low-density a-InGaZnO4 (ρ = 5.24 g/cm³), O atom (bonded to 1 In, 1 Ga and 1 Zn at 1.83 to 2.19 Å), defect-free, quenched sample 7
functional: HSE06 on r²SCAN geometries
remark: such values missed their lab check; a learned potential made the glass
NQCC C_Q for ¹⁷O: 5.50 MHz